formula  symmetry  system  method  remark  result
bare Mo(110) versus amorphous TiO2 with 4.1 OH per nm²  -  initial uptake of MoO2Cl2 after the inhibitor butanal (100 Pa; a layer with a one-molecule gap in each cell wherever it stays), precursor at 10 Pa  transition-state theory on rev-vdW-DF2//r2SCAN+rVV10 (no better than guessing on published processes)  this method missed its lab check on sticking probabilities; first steps on ideal surfaces, not a film's selectivity; one patch of a glass that a learned potential made; this approach missed its lab check on selectivity; uptake on Mo(110) is rough; uptake on TiO2 is rough  log10 of the uptake selectivity for Mo(110) over TiO2 (ratio of rates) at 250 °C 0.0; log10 of the uptake selectivity for Mo(110) over TiO2 (ratio of rates) at 400 °C 0.4
ZrO2, tetragonal, S.G. P42/nmc, 6.25% of cation sites occupied by Ti  -  epitaxially strained to the (111) plane of the polar phase at -3% biaxial strain, in its own lowest-energy orientation, single Zr30Ti2O64 SQS  HSE06 on r2SCAN+rVV10 geometries  not checked against measurements; the tetragonal cell is distorted, and is tetragonal only on average  calculated bandgap (counting any defect levels) 5.1 eV
the reaction Al(C2H5)(Cp)* → Al(Cp)* + C2H5* on Al/Ni-terminated NiAl(110)  -  -  r2SCAN+rVV10//rev-vdW-DF2  this method puts whole depositions too far uphill  reaction energy for separately adsorbed reactants and products -0.14 eV
Sn-substituted perovskite SrTiO3 (7 Sn on Ti sites per 8 formula units)  -  one SQS supercell relaxed to zero stress, P-1 symmetry, a_pc ≤ b_pc ≤ c_pc, monodomain, fixed-strain response at T = 0 K  LDA  the same calculation in r2SCAN+rVV10 missed its lab check; omits the quantum motion that keeps real SrTiO3 non-polar  mean static dielectric constant ε_0 20.2; static κ along the a axis 20.8; static dielectric constant along b 20.3; ε_c(0) 19.5
F solute at the bcc Mo Σ13 (510)[001] STGB  -  interstitial segregant, 3.95 atoms/nm² of boundary  LAK + Landauer transport  the same calculation in r2SCAN missed its lab check on pure metals' clean boundaries; may not be converged  impurity-induced excess boundary resistance (resistance × area) 0.752 fΩ m²; resistance–area product (RA) 1.38 fΩ m²; mean reflection coefficient for electrons 62.2 %; Landauer conductance per unit cross-sectional area 0.4516 ×10¹⁵ S/m²
OH-covered a-SiO2 with 4.1 OH nm⁻²  -  reaction O-H* + O-SiCl3* → (O)2SiCl2* + HCl (later ligand exchange; following O-H* + SiCl4 → O-SiCl3* + HCl; the grafted Si is bonded to one O of the surface), surface cell area 1.45 nm²  HSE06-D3(BJ)//r2SCAN+rVV10  not checked against measurements; one patch of a glass that a learned potential made  reaction energy with products at infinite separation 0.44 eV; energy of reaction to the adsorbed products (desorption not included) 0.18 eV; ΔE_des of the gaseous product 0.26 eV
aqueous cleavage of the Zn-O bond of Zn(OH)(H2O)2-OIn(OH)2(H2O) (a cluster model of an oxide of In, Ga, Zn or Sn, such as IGZO or ITO) by HF with H3O⁺  -  3 more waters included explicitly, 1 mol dm⁻³ etchant with its components already associated, metal first takes up the new ligand  PBE0-D3(BJ)/SMD//B3LYP-D4  this method missed its lab check; includes the metal's uptake of water; the metal may hold too few waters; forms with a further bridge, which can be much lower, were left out  relative Gibbs energy of the pre-reactive complex (25 °C, separated reactants as zero) -85.5 kJ/mol; G_rel of the 1st TS (forming Zn–F bond, 25 °C, zero at separated reactants) -66.8 kJ/mol; Gibbs energy with respect to the infinitely separated reactants of the intermediate with the bond intact and a new group other than water coordinated to the metal at 25 °C -91.4 kJ/mol; ΔG_TS2 relative to the free reactants (Zn-O breaking, T = 25 °C) -54.4 kJ/mol; Gibbs energy ΔG of the post-reactive complex relative to the reactants at infinite separation (25 °C) -77.7 kJ/mol
loss of one I atom from adsorbed TiI4 to the Si/Ti-terminated Ti5Si3(0001) surface, leaving TiI3* and I*  -  -  rev-vdW-DF2  the program warned about an electronic state; the barrier may be far too high, as the path may not begin at the reactant's lowest pose; it probably has a faster way to split  length of the breaking Ti-I bond in the transition state 3.14 Å; transition-state imaginary-mode wavenumber with immobile slab atoms, sign dropped 46 cm⁻¹; net QTAIM charge on the adsorbate in the transition state -0.58 e; ZPE correction to the forward barrier -0.01 eV
amorphous In-Zn oxide (In:Zn = 1:5)  -  Zn atom (bonded to 4 O; 3.95 Å from the defect) at interstitial H (charge -1; as H on metal; nearest metals Zn at 1.7 Å, Zn at 1.9 Å, In at 2.5 Å, Zn at 2.6 Å and Zn at 2.7 Å)  HSE06 on r2SCAN geometries  such values missed their lab check; a learned potential made the glass; usually not the lowest form at this charge; the sign means little, as η is near 1  ⁶⁷Zn quadrupolar coupling constant C_Q 28.6 MHz
wurtzite aluminum nitride  -  V_N, total spin moment of 0 μB in the -1 charge state and 1 μB in the -2 charge state  HISS  the spin is unsure; a lower electronic state was found; the carrier changes its orbital on the way; such barriers missed their lab check, and real ones can be far lower  E_b (Marcus), electron capture, q = -1 0.04 eV
aqueous Ge-O scission with HF as the etching species (GeH2(SiH3)-OH cluster for SiGe)  -  3 extra explicit H2O, [etchant] = 1 M, associative pathway  DLPNO-CCSD(T)/CBS//B3LYP-D4 plus ωB97M-V/SMD solvation  this method missed its lab check  relative Gibbs energy of the pre-reactive complex (25 °C, separated reactants as zero) 21.1 kJ/mol; ΔG‡(TS1) relative to separated reactants (Ge–F formation + 4 H transfers, 25 °C) 84.0 kJ/mol; ΔG(separated reactants → intermediate adduct) at 25 °C 15.7 kJ/mol; Gibbs energy ΔG of the post-reactive complex relative to the reactants at infinite separation (25 °C) 15.2 kJ/mol
amorphous In-Ga-Zn oxide (In:Ga:Zn = 3:1:1)  -  O atom (neighbours In at 2.14 Å (which has 6 O), In at 2.19 Å (6 O), In at 2.21 Å (6 O), In at 2.35 Å (5 O); 3.03 Å from the defect) at interstitial H (charge -1; as H on metal; nearest metals In at 1.7 Å, In at 2.1 Å, In at 3.1 Å, In at 3.5 Å and Ga at 4.0 Å)  HSE06 ΔSCF on r2SCAN geometries  not checked against measurements; a learned potential made the glass; usually not the lowest form at this charge; includes a lasting rearrangement of the glass; without the cell's charged background, about 0.2 eV higher per unit of positive charge  XPS chemical shift ΔE_b of the O 1s level relative to its mean in the defect-free film -0.66 eV
aqueous conversion of [SrF(OH)(H2O)6] (distorted dodecahedral, singlet) to [SrF(OH)(H2O)5] (capped trigonal prismatic, singlet)  -  any H2O consumed or released counted as liquid water  PBE0-D3(BJ)/SMD//B3LYP-D4 with no outer waters  not checked against measurements  ΔG°(25 °C) 0.7 kJ/mol
gas-phase oxidative addition Pt(CH3)2(cod) + NH3 → PtH(CH3)2(NH2)(cod)  -  cod: 1,5-cyclooctadiene  ωB97X-D3(BJ)  the path may end in a higher isomer of the product  N–H distance in the product (broken bond) 3.71 Å; Mayer bond index for the cleaved N-H bond in the product 0.08; newly formed Pt–N bond distance in the product 2.13 Å; Mayer bond order of the new Pt-N bond in the product 0.74; newly formed Pt–H bond distance in the product 1.59 Å; Mayer bond order of the new Pt-H bond in the product 0.80
monoclinic gallium(III) oxide  -  Fe_Ga, octahedral Ga site, charge +2, 3 unpaired electrons, no free-carrier scattering, 1e20 defects/cm³, axes b < c < a  r2SCAN + T-matrix and Boltzmann transport  this method missed its lab check on dopants that give free carriers; the defect's scattering is probably a little low; leaves out scattering by the defect's spin or reorientation; the change in the bonds probably reaches beyond the atoms calculated  κ_ph (∥ a, 300 K) 12.8 W/m·K; κ_L along b at 300 K 20.0 W/m·K; phonon thermal conductivity normal to the (001) plane at 300 K 16.4 W/m·K
hydroxylated anatase TiO2(001) with 4.7 terminal OH/nm²  -  reaction O-H* + SiCl4 → O-SiCl3* + HCl (first ligand exchange), surface cell area 1.28 nm²  r2SCAN+rVV10  not checked against measurements  E_rxn (separated products vs. separated reactants) -0.43 eV; ΔE_rxn from the separated reactants to the adsorbed products, prior to desorption -0.80 eV; ΔE_des of the gaseous product 0.37 eV
Si–N bond cleavage in Si(NH2)3-N(SiH3)2 (a silicon nitride cluster model) by HF2⁻ with NH4⁺ in aqueous solution  -  1 M pre-complexed etchant, +3 explicit H2O, associative route  ωB97M-V/C-PCM//B3LYP-D4  this method missed its lab check; probably overstates the barrier, as another protonated group would leave first; a lower path may exist; ωB97M-V's Si-N barriers are far below those from measured etch rates  Δ‡G at 25 °C (greatest increase from the reactants or any preceding local minimum, counting those off the path) 104.4 kJ/mol; log10 of the Eyring rate constant per bond (s⁻¹) at 25 °C and 1 M preassociated etchant -5.5
H–Si(111) (one H on each surface Si)  -  ordered monolayer of the alkene C6H12 (Si-H* + R-CH=CH2 → Si-CH2CH2R*, R = butyl), 5.21 molecules per square nanometre, with 2 in the computational cell  BEEF-vdW on rev-vdW-DF2 geometries  not checked against measurements  reaction energy per molecule relative to the uncoated surface and gas-phase molecules (negative = favorable) -0.91 eV
clean Ru(0001) surface  -  reaction triazole → C2H3N3* (with its ring open; triazole = 1,2,4-triazole), 1.01 nm² surface unit cell  RPBE//r2SCAN+rVV10  r2SCAN+rVV10 missed its lab check on barriers  energy barrier with respect to the adsorbed state 0.48 eV; apparent barrier (transition state vs. separated reactants) 0.66 eV
gas-phase reaction Al(CH3CH(CH3)O)(CH3)2 + Si(OH)2(OSiH3)2 → Al(OSi(OH)(OSiH3)2)(CH3CH(CH3)O)(CH3) + CH4  -  second reactant: a molecular model of a geminal silanol; surface modeled: silica  ωB97X-D3(BJ)  -  bond length r(Al–C) (reactant 1, reacting bond) 1.95 Å; Al–C Mayer bond order in the first reactant (reacting bond) 1.08; Hirshfeld atomic charge on aluminum in reactant 1 0.61 e; internuclear distance of the reacting H–O bond in the second reactant 0.96 Å; second-reactant Mayer bond order for the H–O bond that undergoes reaction 0.93
P in place of Al at the Σ = 7 (321) symmetric tilt grain boundary (tilt axis [-111]) in CsCl-type RuAl  -  substitutional at an Al site 1.3 Å from the GB plane, one solute per 1.00 nm²  r2SCAN  not checked against measurements  impurity segregation energy with respect to a substitutional lattice site in bulk RuAl (negative if bound) -0.02 eV
amorphous InGaZnO_x (In/Ga/Zn molar ratio 1/1/2)  -  Ga atom (bonded to 4 O; 3.76 Å from the defect) at an O vacancy (charge 0; the missing O was bonded to 2 In and 2 Zn; nearest metals Zn at 1.7 Å, In at 1.7 Å, In at 2.3 Å, Zn at 3.0 Å and Ga at 3.5 Å)  LAK on r2SCAN geometries  such values missed their lab check; a learned potential made the glass; the structure isn't a minimum in HSE06  NQCC C_Q for Ga-71 -11.6 MHz
bond scission of adsorbed NH2N that gives NH2* and N* on rhodium (211)  -  -  optB88-vdW//rev-vdW-DF2  not checked against measurements  reaction energy for separately adsorbed reactants and products -1.65 eV
adsorbed SiCl4 on the hydroxylated (001) surface of monoclinic HfO2, with 7.6 bridging OH groups per nm²  -  molecular adsorbate, areal density 0.95 nm⁻²  r2SCAN+rVV10  -  total Bader charge summed over the adsorbate atoms, net of nuclear charge 0.07 e; ΔE_vac on adsorption 0.43 eV
SiH2Cl2 + CF3 → SiHCl2 + CHF3 (abstraction, gas phase)  -  -  transition-state theory with Eckart tunneling on PBE0-D3(BJ)//ωB97X-D3(BJ)  -  log10 of the high-pressure-limit rate constant (cm³ molecule⁻¹ s⁻¹) at 100 °C -14.2; log10 of the high-pressure-limit rate constant (cm³ molecule⁻¹ s⁻¹) at 200 °C -13.9; log10 of the high-pressure-limit rate constant (cm³ molecule⁻¹ s⁻¹) at 300 °C -13.8; log10 of the high-pressure-limit rate constant (cm³ molecule⁻¹ s⁻¹) at 400 °C -13.6
aqueous-phase complex formation equilibrium [Fe(H2O)6]³⁺ + C2H4NO2⁻ ⇄ [Fe(C2H5NO2)(OH)(H2O)4]²⁺ + H2O  -  ligand, in any protonation state: glycinate  ωB97M-V/SMD//B3LYP-D4 with 12 explicit outer waters  this method missed its lab check; the method's mean absolute error on like measurements is 1.8 log units  log K for binding at 25 °C 9.8; Δ_rG⦵(25 °C) -55.9 kJ/mol
gas-phase dissociation SbH2Me → SbHMe + H  -  -  ωB97M-V//ωB97X-D3(BJ)  not checked against measurements  0 K bond dissociation energy 2.78 eV
gas-phase dissociative electron attachment e⁻ + PhCF3 → C7H4F3⁻ (SMILES FC(F)(F)c1[c]cccc1) + H  -  parent molecule: trifluoromethylbenzene  PBE0-D3(BJ)//ωB97X-D3(BJ)  not checked against measurements  thermodynamic energy threshold E_thr at 0 K 3.15 eV
amorphous InGaZnO_x (In/Ga/Zn molar ratio 3/1/2)  -  Zn atom (bonded to 4 O; 3.43 Å from the defect) at an O vacancy (charge +2; the missing O was bonded to 1 In and 3 Zn; nearest metals Zn at 2.2 Å, In at 2.3 Å, Zn at 2.5 Å, Zn at 2.5 Å and Zn at 3.4 Å)  r2SCAN  such values missed their lab check; a learned potential made the glass  ⁶⁷Zn quadrupolar coupling constant C_Q 25.6 MHz; η (EFG) 0.26
bare W(110)  -  reaction Mo(MeCp)(CO)2(NO) → Mo(MeCp)(CO)(NO)* + CO* (Mo(MeCp)(CO)2(NO) = dicarbonyl(methylcyclopentadienyl)(nitrosyl)molybdenum) at a full inhibitor layer of butanethiol (bound by BuSH → C4H9* + S* + ½ H2; 2.7 per nm²), 1.48 nm² cell, gas at 10 Pa  transition-state theory on r2SCAN+rVV10  not checked against measurements; from a constrained structure, not a true saddle; other bonds change too; the inhibitors move aside, over an unknown barrier; the top may be a constrained point on the way into the layer; with estimated vibrations  base-10 logarithm of the per-site net rate in s⁻¹ at 150 °C, assuming no competing reactions -7.1; base-10 logarithm of the per-site net rate in s⁻¹ at 250 °C, assuming no competing reactions -6.7; base-10 logarithm of the per-site net rate in s⁻¹ at 350 °C, assuming no competing reactions -6.4
amorphous Ta2O5 film surface with an areal OH density of 4.7/nm²  -  reaction O-H* + MoOF4 → O-MoF4(OH)*, 1.27 nm² surface unit cell, gas-phase pressure of 10 Pa  transition-state theory on ωB97M-V//r2SCAN+rVV10  r2SCAN+rVV10 missed its lab check on sticking probabilities; a lower path may exist; a proton moves first, over the path's highest saddle; includes a surface proton's move; one patch of a glass that a learned potential made; other bonds change too; the product can fall back, so it assumes a further step that takes 1 s; the slab has a lower form  base-10 logarithm of the per-site net rate in s⁻¹ at 150 °C, assuming no competing reactions -4.6; base-10 logarithm of the per-site net rate in s⁻¹ at 250 °C, assuming no competing reactions -3.7; base-10 logarithm of the per-site net rate in s⁻¹ at 350 °C, assuming no competing reactions -4.0; base-10 logarithm of the per-site net rate in s⁻¹ at 450 °C, assuming no competing reactions -5.3
trinickel silicide  Pm-3m  V_Ni  RPBE + transition-state theory with r2SCAN vibrations  the same calculation in r2SCAN missed its lab check on diffusion in compounds; uses lower magnetic states in which it wasn't relaxed  base-10 logarithm of the defect diffusivity in cm²/s at 300 °C -9.7